Compound & Space group & Case & Functional & Result \\
\hline
Ni3Ag3Sn2 & Pmm2 & -1% biaxial strain in the (010) plane & GGA-PBE & density of states N(E) averaged over approximately E$_{F}$ ± 0.2 eV 0.607 states/eV per atom \\
BaAlPb & P-6m2 & - & r²SCAN & Debye temperature (elastic) 204.3 K \\